Simulation summary

Crystal & Symmetry & System & Theory & Remark & Effective mass of electrons [m₀] \\
\hline
KBiTi₂O₆ & Fm-3m, cubic & at 2 GPa & PBE+SOC & doubtful & 0.34 \\